Calculated properties

Compound  Symmetry  System  Method  Remark  Result
wurtzite ZnO  P63mc  Ag on Zn's site next to Li on Zn's site, charge -1, spin 1/2, about Cs symmetry, nucleus: Zn with 4 O at 1.94 to 1.99 Å, 3.0 Å from the atom with the most spin, mean of 2 alike  HSE06  -  quadrupole coupling constant of ⁶⁷Zn -9.26 MHz; nuclear quadrupole coupling asymmetry η 0.50; atomic spin population (Voronoi partitioning) 0.003 electrons; integrated s spin density inside the atomic PAW sphere -0.001 electrons; integrated p spin density inside the atomic PAW sphere -0.001 electrons; d-orbital spin population in the atom's PAW sphere 0.004 electrons
rutile SnO2  P42/mnm  N on O's site next to Zn on Sn's site, charge 0, spin 1/2, about C1 symmetry, nucleus: Zn with 5 O at 1.92 to 2.22 Å, part of the defect, 2.46 Å from the atom with the most spin  HSE06  -  quadrupole coupling constant of ⁶⁷Zn 16.9 MHz; nuclear quadrupole coupling asymmetry η 0.50; atomic spin population (Voronoi partitioning) 0.013 electrons; integrated s spin density inside the atomic PAW sphere -0.003 electrons; integrated p spin density inside the atomic PAW sphere -0.003 electrons; d-orbital spin population in the atom's PAW sphere 0.015 electrons
α-Al2O3  R-3c  Zn on Al's site next to Zn on Al's site, charge +1, spin 3/2, about C1 symmetry, nucleus: Zn with 6 O at 1.92 to 2.08 Å, part of the defect, 1.99 Å from the atom with the most spin  HSE06  the ground state is unsure  quadrupole coupling constant of ⁶⁷Zn -17.4 MHz; nuclear quadrupole coupling asymmetry η 0.52; atomic spin population (Voronoi partitioning) 0.140 electrons; integrated s spin density inside the atomic PAW sphere -0.025 electrons; integrated p spin density inside the atomic PAW sphere -0.021 electrons; d-orbital spin population in the atom's PAW sphere 0.188 electrons
A-lanthanum sesquioxide  -  zinc incorporated on the lanthanum sublattice, charge 0, spin 1/2, about Cs symmetry, nucleus: Zn with 4 O at 2.00 to 2.11 Å, part of the defect, 3.33 Å from the atom with the most spin  DD-PBE0 on HSE06 geometries  a lower, rearranged state exists  quadrupole coupling constant of ⁶⁷Zn 24.0 MHz; atomic spin population (Voronoi partitioning) -0.003 electrons
elemental silicon-I  -  zinc–nickel defect pair (Zn_Si–Ni_i), charge 0, spin 1, about C3v symmetry, nucleus: Zn with 4 Si at 2.26 to 2.52 Å and 1 Ni at 2.30 Å, part of the defect, 2.3 Å from the atom with the most spin  DD-PBE0 on HSE06 geometries  the ground state is unsure  quadrupole coupling constant of ⁶⁷Zn -46.2 MHz; atomic spin population (Voronoi partitioning) 0.173 electrons
InGaZnO4 (indium gallium zinc oxide)  P2/m, monoclinic  lithium–tungsten defect pair (Li_Zn–W_In), Ga and Zn ordered in rows, charge +1, spin 1/2, on the In site with 6 O at a mean 2.19 Å, about C1 symmetry, nucleus: Zn with 4 O at 1.94 to 2.06 Å, 3.51 Å from the atom with the most spin  DD-PBE0 on HSE06 geometries  sensitive to the k-mesh  quadrupole coupling constant of ⁶⁷Zn 11.2 MHz; atomic spin population (Voronoi partitioning) 0.002 electrons
tetragonal strontium titanium trioxide  I4/mcm, tetragonal  zinc incorporated on the titanium sublattice, charge -1, spin 1/2, about C1 symmetry, nucleus: Zn with 6 O at 2.04 to 2.15 Å, part of the defect, 2.15 Å from the atom with the most spin  DD-PBE0 on HSE06 geometries  this charge is never the stable one; some of the distortion may be the host's own  quadrupole coupling constant of ⁶⁷Zn 13.2 MHz; atomic spin population (Voronoi partitioning) 0.021 electrons